rutile SnO2 (P42/mnm), interstitial O, charge +1, spin 1/2, about C1 symmetry, nucleus: Sn with 6 O at 1.96 to 2.10 Å, 2.09 Å from the atom with the most spin; r2SCAN on HSE06 geometries (remark: the isotropic part lacks core polarization); isotropic ¹¹⁹Sn hyperfine coupling a: 52.0 MHz; axial ¹¹⁹Sn hyperfine coupling b (A∥ = a + 2b): -2.38 MHz